Computed values

We ran transition-state theory on rev-vdW-DF2//r²SCAN+rVV10 on the reaction [C6H6N]* + MoO2Cl2 → Cl* + [C6H6N]MoO2Cl at a full inhibitor layer of aniline (bound by aniline + OH* → C6H6N* + H2O; 3.4 per nm²), less one molecule per cell, on a-SiO2 slab with 4.1 surface OH per nm² (1.45 nm² slab cell, gas phase at 10 Pa) (remark: not checked against measurements; one patch of a glass that a learned potential made; the slab has a lower form; with estimated vibrations) and found that its log₁₀ of the net reaction rate per surface site (s⁻¹) at 250 °C, side reactions ignored is -10.4, its log₁₀ of the net reaction rate per surface site (s⁻¹) at 400 °C, side reactions ignored is -8.2 and its log₁₀ of the net reaction rate per surface site (s⁻¹) at 550 °C, side reactions ignored is -6.7.